Task: estimate the DFT-PBEsol result for tetragonal Be₁₂Nb (space group I4/mmm) (relaxed using the r2SCAN functional).
Answer: (ρ₀λ)_a, constant mean free path 20.0 ×10⁻¹⁶ Ω m², ρ₀λ product along c (constant mean free path approximation) 11.2 ×10⁻¹⁶ Ω m² and resistivity scaling figure of merit ρλ (constant-λ approximation, from orientation-averaged σ) 15.9 ×10⁻¹⁶ Ω m²

Q: What does harmonic transition-state theory on r2SCAN+rVV10//rev-vdW-DF2 give for the reaction HCl* → Cl* + H* on Al-terminated θ-CuAl2(001) precovered with 9.6 Cl per nm² (slab area 1.46 × 10⁻¹⁴ cm² per cell) (remark: the same calculation in rev-vdW-DF2 missed its lab check on clean surfaces' barriers; the layer has a lower arrangement that the search missed; the surface itself rearranges; may include a further rebuilding of the surface; any barrier to entering the layer is left out)?
A: The log10 γ (reaction probability per gas-phase collision with the surface, no blocking by the layer, 300 °C) is -3.5.

Q: What does LAK + Landauer transport give for the metal-to-metal interface of bcc Mo(110) with an interfacial O dose of 21.4 × 10¹⁴ at/cm² (stacking from bottom to top, close-packed rows parallel) (remark: the same calculation in r2SCAN missed its lab check on sharp joins of pure metals; an idealized interface; a lower structure may exist)?
A: The Sharvin-corrected specific resistance is 3.59 fΩ m², the electron reflection coefficient R (mean) is 80.0 % and the areal Landauer conductance is 0.2229 ×10¹⁵ S/m².

Q: What does ωB97M-V/SMD//B3LYP-D4 give for the aqueous cleavage of the Si-O bond of SiF3-OB(OH)3⁻ (a cluster model of borosilicate glass) by HF with H3O⁺ (with 3 extra water molecules treated explicitly, 1 mol L⁻¹ preassembled etchant, via an associative pathway) (remark: this method missed its lab check; in ωB97M-V/SMD it lies below a neighboring minimum, so is no barrier from that side)?
A: The ΔG of TS2 vs. separated reactants (H transfer, 25 °C) is -32.0 kJ/mol.

Task: estimate the DFT-r2SCAN result for Hf₀.₅Zr₀.₅O₂:Sr (Pca2₁, 6.25% cation-site substitution, 3.12% of O sites vacant for charge balance) ((111) film with εxx = εyy = -2% in the film plane, one quasirandom Hf₁₅Zr₁₅Sr₂O₆₂ supercell, monodomain, index 1 for the long axis, index 3 for the polarization direction relative to fluorite) (remark: not checked against measurements).
Answer: elastic tensor component C44 81 GPa, elastic tensor component C55 73 GPa and elastic tensor component C66 95 GPa

Task: estimate the r2SCAN-D4/SMD//B3LYP-D4 with no outer waters result for the solution equilibrium [Ru(H₂O)₆]^3+ + C₂H₈N₂ <=> [Ru(C₂H₈N₂)(H₂O)₄]^3+ + 2 H₂O with water as the solvent (ligand, in any protonation state: ethylenediamine) (remark: the same calculation in ωB97M-V/SMD missed its lab check; the method's mean absolute error on like measurements is 8.8 log units).
Answer: common logarithm of the equilibrium binding constant at 25 °C 29.5

Task: estimate the r2SCAN on r2SCAN+rVV10 geometries result for a C atom (in C8H8O2Ru; bonded to 2 H and 2 C; one of 2 alike) of reacted tricarbonyl(1,3-cyclohexadiene)ruthenium (split into C8H8O2Ru (on Cu) and CO (on Cu)) on Cu(111) (clean surface) (coverage 1.14 × 10¹⁴ cm⁻²) (remark: other products may be lower; the hole is probably overscreened in this small cell; a charge-transfer final state, so the main line may lie higher).
Answer: net Bader charge of the core-ionized carbon atom, core-hole charge included -1.07 e and ΔN_Bader of the adsorbate (core-hole state minus ground state, overestimates charge transfer) 0.77

Q: What does r2SCAN-D4/SMD//B3LYP-D4 give for the aqueous oxidation of the Si-Si bond of SiH-Si across the dimer of a nine-atom cage cut from Si(100) and capped with H (a cluster model of silicon) by HO2⁻ (multistep oxidation in 1 M etchant with 3 extra explicit solvent waters) (remark: this method missed its lab check; the change with temperature is unreliable)?
A: The per-bond log10 TST rate (rate in s⁻¹) for 1 M etchant at T = 80 °C is 6.9.

Task: estimate the ωB97M(2)//PBE0-D3(BJ) result for the gas-phase reaction GeH3(OiPr) → GeH4 + Me2CO (remark: not checked against measurements).
Answer: one-step enthalpic barrier at 298 K 261.5 kJ/mol

Task: estimate the r2SCAN + Kubo-Greenwood on PBEsol geometries result for antisite mixing between the sublattices of rhombohedral MoAl₅ (space group R3̄c) (long-range order parameter S = -0.01, with 1 fully ordered and 0 fully disordered, static lattice, directionally averaged) (remark: not checked against measurements; a cell changed shape, which a film might not allow).
Answer: residual electrical resistivity 125 uOhm cm

Task: estimate the LC-ωPBE-D3(BJ)/SMD//B3LYP-D4 with no outer waters result for the reaction [Ga(H₂O)₆]³⁺ + HS⁻ ⇌ [Ga(HS)(H₂O)₅]²⁺ + H₂O in aqueous solution (ligand, in any protonation state: sulfide) (remark: the same calculation in ωB97M-V/SMD missed its lab check; the method's mean absolute error on like measurements is 8.8 log units).
Answer: common logarithm of the equilibrium binding constant at 25 °C 19.1

Q: What does rev-vdW-DF2//r2SCAN+rVV10 give for CoCp2 adsorbed on fluorinated monoclinic HfO2(-111), with 18.3 F per nm² (coverage 0.76 per nm², intact) (remark: not checked against measurements; the surface is metastable, as it has a lower form; a bond of the surface opens)?
A: The adsorbate binding energy Eb (more negative = stronger binding) is -1.01 eV.

Task: estimate the r2SCAN + SOC result for IrTe2 (space group C2/m) (r2SCAN structure, axes b < c < a).
Answer: mean Fermi velocity vF 4.72 ×10⁵ m/s

Task: estimate the HSE06 + transition-state theory with a kT/h prefactor result for an O vacancy near the interface of amorphous HfO2 on amorphous SiO2 (5.5 Å into the amorphous HfO2 from interface 1, total charge +2, reaction: H in the O vacancy + H on a nearby anion → the vacancy + H2) (remark: one path at one site in one model; not checked against measurements).
Answer: order of magnitude, log10(k/s⁻¹), of the forward rate with zero-point vibrational energy correction at 125 °C 1.0 and order of magnitude, log10(k/s⁻¹), of the forward rate with zero-point vibrational energy correction at 400 °C 6.1

Q: What does HSE06-D3(BJ)//r2SCAN+rVV10 give for the reaction H2(g) + F* → H* + HF(g) (exchange with a surface group; the two bonds swap partners) at a surface Si atom on F-covered Si(111) (1.15 nm² cell) (remark: not checked against measurements)?
A: The activation barrier from the adsorbed state is 2.18 eV, the apparent activation energy (TS relative to the separated reactants) is 2.13 eV and the reverse activation barrier measured from the adsorbed final state is 1.57 eV.

Q: What does r2SCAN-D4//ωB97X-D3(BJ) give for the gas-phase dissociative ionization e⁻ + HfMe2 → HfMe + CH3⁺ + 2 e⁻ (remark: not checked against measurements; the spin-orbit correction may lower a closed shell slightly too much)?
A: The thermochemical reaction threshold ΔE(0 K) is 13.16 eV.

Q: What does HSE06 ΔSCF give for a Si atom (bonded to 1 O at 1.64 Å and 3 Si at 2.43 to 2.56 Å; 1.5 Å from the defect's centre; 0.1 Å into the Si from the Si/SiO2 interface at the channel's lower face) at an O vacancy (charge 0; 1.3 Å into the amorphous SiO2 from the Si/SiO2 interface at the channel's lower face) in a stack of HfO₂/SiO₂ gate stack on Si(001) (remark: atoms' shifts narrowly missed their lab check; one small model of the interface; the frozen core made Si's shifts 12% too large in test molecules)?
A: The ΔEB(Si 2p) referenced to the mean EB inside the Si without the defect is 1.44 eV.

Task: estimate the DD-PBE0 on r2SCAN+rVV10 geometries result for a superlattice of alternating rutile TiO₂ and GeO₂ layers in the (001) orientation (fully relaxed C2/m cell, repeat of 5 + 1 cation layers) (remark: not checked against measurements).
Answer: theoretical VBM–CBM gap 3.08 eV

Q: What does optB88-vdW//rev-vdW-DF2 give for the reaction Al(N(CH3)2)(Cp)* → Al(Cp)* + N(CH3)2* on Al-terminated Al3Ti(110) (remark: the same calculation in rev-vdW-DF2 missed its lab check)?
A: The transition-state energy relative to the adsorbed reactant is 0.95 eV.

Q: What does PBEsol on HSE06 geometries give for interstitial H (charge 0; spin moment 1 μB; 0.4 Å into the Si from the interface; nearest its centre are H at 0.0 Å, Si at 1.5 Å and Si at 2.2 Å) in a stack of Si₄O₅N₂/Si(001) (remark: atoms' shifts narrowly missed their lab check; one small model of the interface)?
A: The defect-induced Si 2p BE shift in the initial-state approximation (one atom, 3.3 Å from the defect center) is 0.13 eV, the defect-induced O 1s BE shift in the initial-state approximation (one atom, 3.4 Å from the defect center) is 0.06 eV, the defect-induced Si 2p BE shift in the initial-state approximation (one atom, 3.5 Å from the defect center) is 0.02 eV, the defect-induced Si 2p BE shift in the initial-state approximation (one atom, 3.6 Å from the defect center) is -0.06 eV, the initial-state ΔBE(Si 2p) due to the defect (avg. of 2 atoms, 3.7 Å from defect center) is 0.00 eV and the defect-induced Si 2p BE shift in the initial-state approximation (one atom, 3.8 Å from the defect center) is 0.10 eV.

Q: What does r2SCAN+rVV10 give for NH₃ adsorbed on α-cristobalite SiO₂(101) with a mixed termination of 2.4 trimethylsiloxy and 2.4 OH nm⁻² (undissociated, 0.61 molecules/nm²) (remark: one of several forms of this termination)?
A: The distortion energy of the surface on adsorption is 0.23 eV, the molecular deformation energy on adsorption is 0.00 eV, the E_int between the deformed adsorbate and surface is -1.00 eV, the nonlocal vdW term of the adsorption energy is -0.17 eV, the ΔE_ZPE on adsorption is 0.11 eV and the highest harmonic wavenumber of the adsorbate is 3594 cm^-1.

Task: estimate the r2SCAN+rVV10 result for HfO₂:Sr (Pca2₁, 6.25% cation-site substitution, 3.12% of O sites vacant for charge balance) ((111) film, +2% biaxial strain, one Hf₃₀Sr₂O₆₂ SQS) (remark: the polar phase is strongly distorted).
Answer: density 9.913 g cm⁻³ and effective polar phonon frequency 260 cm^-1

Task: estimate the ωB97M-V//PBE0-D3(BJ) result for the gas-phase reaction B(NMe2)(OiPr)2 → B(NMe2)(OiPr) + OiPr (remark: not checked against measurements).
Answer: reaction enthalpy for bond cleavage at 298 K 542.1 kJ/mol, reaction Gibbs free energy at 298 K and 1 bar 479 kJ/mol, reaction Gibbs free energy at 500 K and 1 bar 433 kJ/mol and reaction Gibbs free energy at 700 K and 1 bar 388 kJ/mol

Task: estimate the PBE0-D3(BJ)//ωB97X-D3(BJ) result for the CO⁺ + W(CO)₄(NH₃) + 2e⁻ fragmentation channel of gas-phase W(CO)₅(NH₃) under electron impact (remark: not checked against measurements).
Answer: thermochemical reaction threshold ΔE(0 K) 15.89 eV